{"compound": "amorphous Ga-Zn-O with Ga:Zn = 2:1", "system": "O atom (bonded to 2 Ga and 1 Zn; 3.92 Å from the defect) at an O vacancy (charge +2; the missing O was bonded to 2 Ga and 2 Zn; nearest metals Ga at 2.2 Å, Zn at 2.4 Å, Ga at 2.4 Å, Zn at 2.7 Å and Zn at 2.8 Å)", "method": "r2SCAN", "remark": "not checked against measurements; a learned potential made the glass; without the cell's charged background, about 0.2 eV higher per unit of positive charge; with the core hole its sign may differ", "initial-state O 1s binding-energy shift (relative to its element's mean in the defect-free film) [eV]": -0.37, "initial-state O 1s binding-energy shift (relative to the same atom without the defect) [eV]": 0.04}
{"compound": "wurtzite GaN", "system": "defect pair of the F interstitial and In at the Ga position, charge 0, spin 1/2, about C1 symmetry, nucleus: In with 4 N at 2.12 to 2.14 Å, part of the defect, 3.44 Å from the atom with the most spin", "method": "HSE06", "remark": "this charge is never the stable one; the isotropic part lacks core polarization", "principal ¹¹⁵In hyperfine value (smallest in size) [MHz]": -0.64, "principal ¹¹⁵In hyperfine value (middle in size) [MHz]": -1.66, "principal ¹¹⁵In hyperfine value (largest in size) [MHz]": -1.69}
{"compound": "ZnSe", "space_group": "F-43m", "system": "vacant Se site at the Se-core 30° Shockley partial dislocation, b = (1/6)⟨112⟩, line along ⟨110⟩, gliding on (111), most stable core structure found, 16.0 Å of dislocation line per defect", "method": "HSE06 on r²SCAN geometries", "remark": "the same calculation in r2SCAN missed its lab check in Si; includes the potential of a charged line, which depends on the cell", "binding energy to the dislocation (positive if they attract, Fermi level 1.03 eV above the valence band) [eV]": 2.31, "binding energy to the dislocation (positive if they attract, Fermi level 2.31 eV above the valence band) [eV]": 1.36}
{"compound": "gas-phase dissociative ionization e⁻ + TiCl(NMe2)2 → TiCl(NMe2) + NMe2⁺ (rearranged) + 2 e⁻", "method": "r²SCAN-D4//ωB97X-D3(BJ)", "remark": "not checked against measurements", "thermochemical threshold energy at 0 K [eV]": 9.43}
{"compound": "S segregated to the (21-31) twin boundary of hcp Ru", "system": "area per solute atom of 0.93 nm²", "method": "r2SCAN", "remark": "not checked against measurements; the host has moments that may be an artifact", "free-surface segregation energy from a substitutional site in bulk Ru (negative if bound) (solute at its most stable site on either fracture surface) [eV]": -5.10}
{"compound": "bare Mo(110) surface", "system": "band of the antisymmetric N-H stretch of NH2 bonded to two Mo (2 modes per cell) at the reacting site after the step N2H4 → NH2* + NH2* (N2H4 dissociates at its N-N bond), slab model with a cell area of 1.1 nm²", "method": "PBEsol", "remark": "not checked against measurements; the product may have lower forms", "infrared intensity (per cell, field normal to the surface) [km/mol]": 1.2}
{"compound": "amorphous 4:1:1 indium-gallium-zinc oxide", "system": "O atom (bonded to 3 In and 1 Ga; to 3 In without the defect; 3.83 Å from the defect) at interstitial H (charge -1; as a hydroxyl; nearest metals In at 2.5 Å, In at 2.7 Å, In at 2.8 Å, In at 3.2 Å and In at 3.3 Å)", "method": "r2SCAN", "remark": "not checked against measurements; a learned potential made the glass; metals trap two of the electrons, and in HSE06 such forms are almost never as stable as charge +1; includes a lasting rearrangement of the glass; without the cell's charged background, about 0.2 eV higher per unit of positive charge; with the core hole its sign may differ", "initial-state O 1s binding-energy shift (relative to its element's mean in the defect-free film) [eV]": -0.18, "initial-state O 1s binding-energy shift (relative to the same atom without the defect) [eV]": 0.01}
{"compound": "HfZrO4", "space_group": "Pc", "system": "defect pair of N at the O position and N at the O position, polar orthorhombic phase, Hf and Zr in alternate (001) planes, charge +1, spin 1/2, on the O site with 1 Hf and 2 Zr at a mean 2.11 Å and the O site with 1 Hf and 2 Zr at a mean 2.11 Å, about C1 symmetry, nucleus: O with 2 Zr at 2.11 to 2.34 Å and 2 Hf at 2.14 to 2.16 Å, 2.53 Å from the atom with the most spin", "method": "r²SCAN on HSE06 geometries", "quadrupole coupling eQVzz/h of ¹⁷O [MHz]": -1.32, "net spin on the atom (in its Voronoi cell) [electrons]": 0.008}
{"compound": "corundum (Al2O3)", "system": "defect pair of Y at the Al position and C at the Al position, minimum-energy configuration at every charge state", "method": "HSE06", "remark": "not checked against measurements", "relaxation volume (charge 0) [Å³]": 13.7}
{"compound": "2H-WSe2", "space_group": "P63/mmc", "system": "Ti on W's site, net spin 0 μB at charge 0 and 1 μB at charge -1", "method": "DD-r²SCAN", "remark": "the spin is unsure", "transition level above valence band (0/-1) [eV]": 0.22, "transition level below conduction band (0/-1) [eV]": 1.22}
{"compound": "individual Sn atom on the (100) surface of Cu", "method": "r²SCAN+rVV10", "remark": "this method missed its lab check on barriers", "hopping diffusion barrier in the easiest direction [eV]": 0.499, "barrier for exchange with a surface atom [eV]": 0.868}
{"compound": "amorphous 1:3:2 indium-gallium-zinc oxide", "system": "O atom (bonded to 1 In and 2 Zn; 3.12 Å from the defect) at an O vacancy with one H 2.2 Å away (charge -1; as H on metal; the missing O was bonded to 3 Ga; the metals nearest to the vacant site are Ga at 1.6 Å, Ga at 1.6 Å, Ga at 2.5 Å, Ga at 3.2 Å and Ga at 3.3 Å)", "method": "LAK on r²SCAN geometries", "remark": "such values missed their lab check; a learned potential made the glass; metals trap two of the electrons, and in HSE06 such forms are almost never as stable as charge +1", "quadrupole coupling C_Q of ¹⁷O [MHz]": 3.17}
{"compound": "aqueous cleavage of the Si-H bond of SiH3-H by OH⁻ with N(CH3)4⁺", "system": "explicit solvation by 3 extra waters, 1 molar etchant in preassociated form, associative channel", "method": "r²SCAN-D4/SMD//B3LYP-D4", "remark": "this method missed its lab check; rough, as its top isn't a saddle", "Gibbs energy barrier at 25 °C (largest rise from the reactants or any minimum reached first) [kJ/mol]": 46.9, "log10 of the Eyring rate per bond in s⁻¹ (25 °C, 1 mol/L of preassociated etchant)": 4.6}
{"compound": "wurtzite AlN", "space_group": "P63mc", "system": "Ti on Al's site next to interstitial H, net spin 1 μB at charge +1 and 0 μB at charge 0, in a metastable form at charge +1", "method": "HISS", "remark": "one charge is never the lowest (negative U); such values missed their lab check", "relaxation energy (charge +1, from the geometry of charge 0) [eV]": 1.11, "Huang Rhys factor (charge +1, from the geometry of charge 0)": 15, "effective phonon energy (charge +1, along the +1/0 configuration coordinate) [meV]": 68, "relaxation energy (charge 0, from the geometry of charge +1) [eV]": 1.42, "Huang Rhys factor (charge 0, from the geometry of charge +1)": 17, "effective phonon energy (charge 0, along the +1/0 configuration coordinate) [meV]": 78}
{"compound": "TaN", "space_group": "P-6m2", "system": "Ar interstitial, Ar replaces N and the displaced N goes off-lattice (lowest-energy site), 6 Ta/4 N neighbours, vs. Ar gas", "method": "RPBE on rescaled r²SCAN geometries", "remark": "not checked against measurements; the small cell strains the interstitial, raising its energy; a lower, broken-up form of the interstitial isn't counted", "solution energy (without zero-point energy) [eV]": 16.89, "solution energy (with zero-point energy from r2SCAN) [eV]": 16.96}
{"compound": "layered hexagonal phase of AlN containing strontium at 8.33% and hafnium at 8.33% of the cation sites, constrained to stay flat", "system": "zero stress, one Al40Sr4Hf4N48 special quasirandom structure (SQS)", "method": "r2SCAN", "remark": "not checked against measurements", "energy relative to the wurtzite phase [meV per formula unit]": 271.0}
{"compound": "MgZn7Se8", "space_group": "F-43m", "system": "Ag on Zn's site, an ordered alloy, on the 4b site with 4 Se neighbours at a mean 2.47 Å", "method": "r2SCAN", "unpaired electrons (charge 0)": 1, "unpaired electrons (charge -1)": 0.0}
{"compound": "C on N's site beside a vacancy of N in free-standing monolayer h-BN", "method": "r²SCAN+rVV10", "remark": "not checked against measurements", "formation energy when neutral (from graphite and N2 gas) [eV]": 10.21}
{"compound": "amorphous In-Zn-O with In:Zn = 1:5", "system": "Zn atom (bonded to 4 O at 1.84 to 2.07 Å), melt-quench model no. 3, without defects", "method": "HSE06 on r²SCAN geometries", "remark": "such values missed their lab check; a learned potential made the glass", "quadrupole coupling C_Q of ⁶⁷Zn [MHz]": 33.3}
{"compound": "interstitial H atom near the interface of a HfO2 layer on Ge(001)", "system": "0.2 Å into the Ge from interface 1, the upper (001) face of Ge against HfO2, bonded to 1 O at charge +1, bonded to 1 O at charge -1", "method": "HSE06", "remark": "one site in one model; one charge is only metastable; includes a wider rearrangement of the stack; the H stays a proton, with its electrons on the stack's own atoms; this method missed its lab check", "transition level above valence band of Ge (+1/-1) [eV]": 1.10, "transition level below conduction band of Ge (+1/-1) [eV]": -0.44, "transition level above valence band of amorphous HfO2 (+1/-1) [eV]": 2.99, "transition level below conduction band of amorphous HfO2 (+1/-1) [eV]": 2.56}
{"compound": "splitting of adsorbed SiF3I into adsorbed SiF3 and one iodine adatom on the silicon-terminated (210) face of HfSi (axis lengths b < c < a)", "method": "rev-vdW-DF2", "remark": "this method missed its lab check", "activation barrier from the adsorbed reactant [eV]": 0.16, "energy of the transition state relative to the gas-phase reactant [eV]": -0.54}
{"compound": "monoclinic HfO2", "space_group": "P21/c", "system": "Ba on Hf's site next to F on O's site, charge 0, spin 1/2, on the O site with 3 Hf at a mean 2.08 Å, about C1 symmetry, nucleus: O with 3 Hf at 2.00 to 2.88 Å, 1 O at 2.04 Å and 1 Ba at 2.45 Å, 2.04 Å from the atom with the most spin", "method": "HSE06", "remark": "this charge is never the stable one", "principal ¹⁷O hyperfine value (smallest in size) [MHz]": 5.16, "principal ¹⁷O hyperfine value (middle in size) [MHz]": 6.81, "principal ¹⁷O hyperfine value (largest in size) [MHz]": -213, "core-polarization part of the isotropic ¹⁷O hyperfine coupling [MHz]": 62.6}
{"compound": "alpha-quartz GeO2", "system": "N at the O position, spin state with total moment 1 μB for defect charge +2 and 2 μB for defect charge +1, metastable form of the defect at charge +1", "method": "DD-r²SCAN", "remark": "it has rearranged away from the named sites; the same atoms are lower as another defect; such values missed their lab check", "vertical emission energy if radiative (electron capture at charge +2) [eV]": 1.76, "vertical photoionization energy (electron release from charge +1) [eV]": 6.12, "vertical emission energy if radiative (hole capture at charge +1) [eV]": 1.70, "vertical photoionization energy (hole release from charge +2) [eV]": 6.06}
{"compound": "hydroxyl-covered monoclinic ZrO2(-111) with a bridging OH density of 4.5 × 10¹⁴ cm⁻²", "system": "surface O atom (bonded to 3 Zr, and to Zr of the adsorbate; 1.0 Å below the adsorbate-free surface's top heavy atom) beside the adsorbed product of the step O-Zr(NMe2)3* → O-Zr(NMe2)(NMeCH2)* + HNMe2 (earlier: Zr(NMe2)4 binds at O-H and loses NMe2 as HNMe2), surface coverage 0.75 nm⁻²", "method": "r²SCAN ΔSCF on r²SCAN+rVV10 geometries", "remark": "its lab check passed, but had no case like this; the product may have lower forms", "core-level O 1s binding energy (from the vacuum level of the adsorbate-free surface, calibrated to one measured line) [eV]": 534.89, "core-level O 1s binding-energy shift (relative to the substrate's own line) [eV]": 0.23, "initial-state part of the O 1s shift (relative to the substrate's own line) [eV]": 0.25, "final-state (screening) part of the O 1s shift (relative to the substrate's own line) [eV]": -0.02}
{"compound": "ZnEt2 adsorbed on hydroxylated rutile SnO2(110), with 4.7 terminal OH and 4.7 bridging OH per nm²", "system": "coverage 0.78 per nm², reacted: split into ZnC2H5 (on O) and C2H5 (on O), 1 Zn-C bond opened", "method": "RPBE-D3//r²SCAN+rVV10", "remark": "not checked against measurements; electrons probably enter the slab's conduction band, so it's sensitive to the cell and method; depends on the slab's thickness; other products may be lower", "reactive adsorption energy from the gas (negative if exothermic) [eV]": -1.38}
{"compound": "β-Ga2O3", "system": "Mo at the Ga position, charge 0, spin 3/2, on the Ga site with 6 O at a mean 2.00 Å, about Cs symmetry, nucleus: Mo with 6 O at 2.06 to 2.13 Å, part of the defect and with the most spin", "method": "PBEsol on HSE06 geometries", "net spin on the atom (in its Voronoi cell) [electrons]": 2.307}
{"compound": "amorphous Ga-Zn-O with Ga:Zn = 1:1", "system": "Zn atom (with a share of the trapped electrons; neighbours O at 1.92, 2.04 and 2.14 Å; nearest metal Ga at 2.35 Å; 2.36 Å from the defect) at an O vacancy holding one H (charge -1; as H on metal; the missing O was bonded to 2 Ga and 1 Zn; nearest metals Ga at 1.8 Å, Ga at 1.8 Å, Zn at 2.4 Å, Zn at 3.0 Å and Zn at 3.3 Å)", "method": "LAK ΔSCF on r²SCAN geometries", "remark": "not checked against measurements; a learned potential made the glass; metals trap two of the electrons; without the cell's charged background, about 0.2 eV higher per unit of positive charge", "core-level Zn 2p binding-energy shift (relative to its element's mean in the defect-free film) [eV]": -0.09}
{"compound": "SiC", "space_group": "F-43m", "system": "Ta replacing Si at a full screw dislocation, Burgers vector 1/2⟨110⟩, line along ⟨110⟩, core structure: glide set, reconstructed with a double period, one defect per 12.3 Å of line", "method": "r2SCAN", "distance from Ta to its nearest atom (in the bulk, charge +1) [Å]": 2.02, "Löwdin charge of Ta (in the bulk, charge +1) [e]": 1.25}
{"compound": "Mg3CdTe4", "space_group": "P-43m", "system": "Bi at the Te position, ordered phase of the alloy", "method": "r²SCAN+rVV10 with HSE06 band edges", "remark": "spin-orbit coupling matters here, and is left out; a charge may not be stable; the host's gap may be too narrow; this method missed its lab check", "transition level above valence band (+3/+2) [eV]": 0.05, "transition level below conduction band (+3/+2) [eV]": 2.70, "transition level above valence band (+2/+1) [eV]": 0.20, "transition level below conduction band (+2/+1) [eV]": 2.55}
{"compound": "second transition state in the aqueous cleavage of the Ga-O bond of Ga(OH)2(H2O)-OIn(OH)2(H2O) (a cluster model of an oxide of In, Ga, Zn or Sn, such as IGZO or ITO) by oxalic acid", "system": "3 further explicit waters, etchant at 1 mol/L, a path on which the metal first binds the new group; at this point: Ga-O breaks", "method": "ωB97M-V/SMD//B3LYP-D4", "Ga-O Wiberg bond order (bond to the leaving group)": 0.10, "intrinsic atomic orbital charge on the central Ga [e]": 1.34, "intrinsic atomic orbital charge on the leaving O [e]": -0.93}
{"compound": "clean C54 TiSi2(001) surface", "system": "surface Ti atom (bonded to 8 Si, and to Br of the adsorbate; 0.1 Å above the adsorbate-free surface's top heavy atom; one of 2 alike) beside intact adsorbed TiBr4, surface coverage 0.64 nm⁻²", "method": "PBEsol ΔSCF on r²SCAN+rVV10 geometries", "remark": "its lab check passed, but had no case like this; the thin slab distorts; the surface is metastable, as it has a lower form; partly dissociated, with a bond stretched by over 18%", "core-level Ti 2p3/2 binding-energy shift (relative to the substrate's own line) [eV]": 0.65}
{"compound": "InAlP2 in the P-4m2 structure with 12.5% Ge occupancy of the Al sublattice (1.4×10²¹ cm⁻³)", "system": "non-SOC calculation, ordered alloy host at its undoped r2SCAN lattice constants, periodic neutral impurity array", "method": "TASK on r²SCAN geometries", "remark": "not checked against measurements", "band velocity relative to the undoped band's (corrected for the array's band folding, conduction band, at the level that one electron per dopant would reach)": 0.94, "spectral weight kept by the unfolded band (conduction band, at the level that one electron per dopant would reach) [%]": 94, "share of the band on Ge (conduction band, at the level that one electron per dopant would reach) [%]": 10, "share of the band on the replaced atom before doping (conduction band, at the level that one electron per dopant would reach) [%]": 2.3}